Simulation summary

Calculations on the reaction Ti(N(CH3)2)2Cl2* → Ti(CH3NCH2)(N(CH3)2)Cl2* + H* on Si-terminated C54-TiSi2(111) precovered with 13.9 H per nm² (simulation cell of 1.36 nm² in the surface plane) with harmonic transition-state theory on RPBE//rev-vdW-DF2 (remark: the surface itself rearranges; may include a further rebuilding of the surface; may be too fast, as any rise to the separated fragments isn't counted) yield a log10 γ (reaction probability per gas-phase collision with the surface, no blocking by the layer, 300 °C) of -22.1.
Calculations on the reaction NiCp(NO)* → Ni(cyclo[CCHCHCHCH])(NO)* + H* on Ni-terminated δ-Ni2Si(100) (axes b < a < c) precovered with 13.4 Si per nm² (1.05 nm² cell) with harmonic transition-state theory on RPBE//rev-vdW-DF2 (remark: the surface itself rearranges; may be too fast, as any rise to the separated fragments isn't counted) yield a base-10 logarithm of the reactive sticking coefficient at 300 °C of -10.2.
With harmonic transition-state theory on rev-vdW-DF2, we obtain for SiH2Cl2* dissociation to SiHCl2* + H* on the (110) face of Si-terminated Mo3Si carrying 3.0 CO per nm² (simulation cell of 1.35 nm² in the surface plane) (remark: this method missed its lab check on clean surfaces' barriers) a log10 γ (reaction probability per gas-phase collision with the surface, no blocking by the layer, 300 °C) of 0.0.
Calculations on N2H4(ads) → NH2NH(ads) + H(ads) on MeCp-covered Rh(211) (1.7 MeCp/nm²) (simulation cell of 1.78 nm² in the surface plane) with harmonic transition-state theory on optB88-vdW//rev-vdW-DF2 (remark: the same calculation in rev-vdW-DF2 missed its lab check on clean surfaces' barriers; the layer has a lower arrangement that the search missed; any barrier to entering the layer is left out) yield a log10 γ (reaction probability per gas-phase collision with the surface, no blocking by the layer, 300 °C) of 0.0.
Calculations on HCOOH* decomposition into HCO* and OH* on the Ru(0001) surface carrying 1.3 chd per nm² (1.59 nm² cell, chd: 1,3-cyclohexadiene) with harmonic transition-state theory on r2SCAN+rVV10//rev-vdW-DF2 (remark: the same calculation in rev-vdW-DF2 missed its lab check on clean surfaces' barriers; the search may have missed a lower arrangement of the layer; any barrier to entering the layer is left out) yield a log10 γ (reaction probability per gas-phase collision with the surface, no blocking by the layer, 300 °C) of 0.0.
With harmonic transition-state theory on r2SCAN+rVV10//rev-vdW-DF2, we obtain for the dissociation of Rh(CH2CHCH2)(CO)2* into Rh(CO)2* and CH2CHCH2* on the Al/Rh-terminated RhAl(110) surface precovered with 15.8 Rh atoms per nm² (simulation cell of 1.01 nm² in the surface plane) (remark: the same calculation in rev-vdW-DF2 missed its lab check on clean surfaces' barriers; the saddle is mainly another motion than the bond's breaking; may be too fast, as any rise to the separated fragments isn't counted) a base-10 logarithm of the reactive sticking coefficient at 300 °C of 0.0.
With harmonic transition-state theory on RPBE//rev-vdW-DF2, we obtain for the reaction Pt(MeCp)(CH3)3* → Pt(MeCp)(CH3)2* + CH3* on Pt(111) (remark: only an estimate, as no saddle converged) a base-10 logarithm of the reactive sticking coefficient at 300 °C of -12.0.
Calculations on the dissociation of adsorbed MoO2I2 into adsorbed MoO2I and I on H-precovered Mo(110) (10.7 H atoms per nm²) (simulation cell of 1.12 nm² in the surface plane) with harmonic transition-state theory on r2SCAN+rVV10//rev-vdW-DF2 (remark: the same calculation in rev-vdW-DF2 missed its lab check on clean surfaces' barriers; may be too fast, as any rise to the separated fragments isn't counted) yield a log10 γ (reaction probability per gas-phase collision with the surface, no blocking by the layer, 300 °C) of 0.0.
With harmonic transition-state theory on optB88-vdW//rev-vdW-DF2, we obtain for IrCl3* ⟶ IrCl2* + Cl* on a 19.1 nm⁻² Ir-precovered, Si-terminated IrSi(011) surface (b < a < c) (simulation cell of 1.57 nm² in the surface plane) (remark: the same calculation in rev-vdW-DF2 missed its lab check on clean surfaces' barriers; the surface itself rearranges; may be too fast, as any rise to the separated fragments isn't counted) a base-10 logarithm of the reactive sticking coefficient at 300 °C of 0.0.
Calculations on the elementary step Ir(acac)(CO)2* → Ir(acac)(CO)* + CO* on the iridium (211) surface predosed with 4.4 Al per nm² (1.82 nm² cell, acac: acetylacetonate) with harmonic transition-state theory on optB88-vdW//rev-vdW-DF2 (remark: the same calculation in rev-vdW-DF2 missed its lab check on clean surfaces' barriers; only an estimate, as no saddle converged; may be too fast, as any rise to the separated fragments isn't counted) yield a base-10 logarithm of the reactive sticking coefficient at 300 °C of 0.0.
Calculations on the reaction ScCp3* → ScCp2* + (Cp)* on Al/Sc-terminated Al3Sc(111) precovered with 6.9 H per nm² (2.03 nm² cell) with harmonic transition-state theory on r2SCAN+rVV10//rev-vdW-DF2 (remark: the same calculation in rev-vdW-DF2 missed its lab check on clean surfaces' barriers; the surface itself rearranges; the search may have missed a lower arrangement of the layer; any barrier to entering the layer is left out; only an estimate, as no saddle converged; may be too fast, as any rise to the separated fragments isn't counted) yield a log10 γ (reaction probability per gas-phase collision with the surface, no blocking by the layer, 300 °C) of -0.3.
Calculations on the reaction Al(CH3)2Cl* → Al(CH3)2* + Cl* on Al-terminated θ-CuAl2(001) precovered with 2.2 Me-amd per nm² (1.83 nm² cell, Me-amd: N,N'-dimethylacetamidinate) with harmonic transition-state theory on RPBE//rev-vdW-DF2 (remark: the layer has a lower arrangement that the search missed; counts from the reactant's rearranged layer; the top may be too high, as its layer is in a higher form than the reactant's; may be too fast, as any rise to the separated fragments isn't counted) yield a log10 γ (reaction probability per gas-phase collision with the surface, no blocking by the layer, 300 °C) of -9.8.
Calculations on the reaction NiCp(NO)* → Ni(Cp)* + NO* on Si-terminated NiSi2(111) precovered with 5.2 I per nm² (1.15 nm² cell) with harmonic transition-state theory on rev-vdW-DF2 (remark: this method missed its lab check on clean surfaces' barriers; may be too fast, as any rise to the separated fragments isn't counted) yield a log10 γ (reaction probability per gas-phase collision with the surface, no blocking by the layer, 300 °C) of -2.9.
With harmonic transition-state theory on optB88-vdW//rev-vdW-DF2, we obtain for the elementary step SiH2I2* → SiHI2* + H* on the Si termination of tetragonal MoSi2(112) at 6.5 nm⁻² Br precoverage (simulation cell of 1.24 nm² in the surface plane) (remark: the same calculation in rev-vdW-DF2 missed its lab check on clean surfaces' barriers; the layer has a lower arrangement that the search missed; the surface itself rearranges; the layer rearranges into a higher form than its reference, and a lower one may exist) a log10 γ (reaction probability per gas-phase collision with the surface, no blocking by the layer, 300 °C) of -12.7.
With harmonic transition-state theory on RPBE//rev-vdW-DF2, we obtain for the splitting of adsorbed TaF5 into adsorbed TaF4 and one fluorine adatom on Al-terminated Al3Ta(110) with aluminum predeposited at an areal density of 17.2 atoms/nm² (simulation cell of 1.4 nm² in the surface plane) (remark: may be too fast, as any rise to the separated fragments isn't counted) a base-10 logarithm of the reactive sticking coefficient at 300 °C of -10.0.
With harmonic transition-state theory on optB88-vdW//rev-vdW-DF2, we obtain for AlH(CH3)2* dissociation to Al(CH3)2* + H* on the (110) face of Al-terminated Al3Ti carrying 3.6 N(CH3)2 per nm² (simulation cell of 1.4 nm² in the surface plane) (remark: the same calculation in rev-vdW-DF2 missed its lab check on clean surfaces' barriers; the layer rearranges into a higher form than its reference, and a lower one may exist; any barrier to entering the layer is left out; only an estimate, as no saddle converged) a log10 γ (reaction probability per gas-phase collision with the surface, no blocking by the layer, 300 °C) of 0.0.
With harmonic transition-state theory on optB88-vdW//rev-vdW-DF2, we obtain for the reaction HI* → H* + I* on Si-terminated NbSi2(10-12) precovered with 7.8 F per nm² (1.53 nm² cell) (remark: the same calculation in rev-vdW-DF2 missed its lab check on clean surfaces' barriers; the layer has a lower arrangement that the search missed; the barrier may be too high, as the path starts above the reactants' lowest state; the surface itself rearranges; counts from the reactant's rearranged layer; the top may be too high, as its layer is in a higher form than the reactant's; any barrier to entering the layer is left out) a log10 γ (reaction probability per gas-phase collision with the surface, no blocking by the layer, 300 °C) of -4.5.
Calculations on adsorbed RuCl2(CO)3 splitting into adsorbed RuCl2(CO)2 and adsorbed CO on the Al-terminated (100) facet of RuAl, precovered with 1.9 CH3CH(CH2)CH3 nm⁻² (simulation cell of 1.07 nm² in the surface plane) with harmonic transition-state theory on RPBE//rev-vdW-DF2 (remark: may be too fast, as any rise to the separated fragments isn't counted) yield a log10 γ (reaction probability per gas-phase collision with the surface, no blocking by the layer, 300 °C) of 0.0.
Calculations on the reaction AlH3(N(CH3)3)* → AlH2(N(CH3)3)* + H* on Al-terminated γ-TiAl(110) precovered with 8.8 CH3 per nm² (1.37 nm² cell) with harmonic transition-state theory on r2SCAN+rVV10//rev-vdW-DF2 (remark: the same calculation in rev-vdW-DF2 missed its lab check on clean surfaces' barriers; the surface itself rearranges; counts from the reactant's rearranged layer; the search may have missed a lower arrangement of the layer; may include a further rebuilding of the surface; the layer is metastable; the slab's lower magnetic state isn't used; may be too fast, as any rise to the separated fragments isn't counted) yield a log10 γ (reaction probability per gas-phase collision with the surface, no blocking by the layer, 300 °C) of 0.0.
With harmonic transition-state theory on RPBE//rev-vdW-DF2, we obtain for the reaction Pt(CH3)2(CO)2* → Pt(CH3)(CO)2* + CH3* on Si-terminated PtSi(011) (axes b < a < c) precovered with 3.8 CH3 per nm² (simulation cell of 1.58 nm² in the surface plane) (remark: may be too fast, as any rise to the separated fragments isn't counted) a log10 γ (reaction probability per gas-phase collision with the surface, no blocking by the layer, 300 °C) of -12.1.
Calculations on the elementary step SiCl4* → SiCl3* + Cl* on the Si termination of tetragonal WSi2(112) at 2.4 nm⁻² O precoverage (simulation cell of 1.24 nm² in the surface plane) with harmonic transition-state theory on rev-vdW-DF2 (remark: this method missed its lab check on clean surfaces' barriers; the layer has a lower arrangement that the search missed; counts from the reactant's rearranged layer; the top may be too high, as its layer is in a higher form than the reactant's) yield a log10 γ (reaction probability per gas-phase collision with the surface, no blocking by the layer, 300 °C) of -7.3.